Calculated properties

gas-phase reaction GaH3(SMe2) → GaH3 + Me2S | PBE0-D3(BJ) | Ga-S bond distance to the departing ligand in the reactant complex 2.481 angstrom | total Wiberg-Mayer bond order to the leaving ligand 0.53 | relaxed bond force constant k_relaxed for the bond that dissociates 63 N/m | q_Bader(leaving ligand) in the reactant 0.13 e | D_e (frozen fragment geometries) 98 kJ mol⁻¹